Compound	Space group	Method	Magnetic moment per atom [μB per atom]
Nb4VGe3	I4/mcm	DFT (r2SCAN)	0.00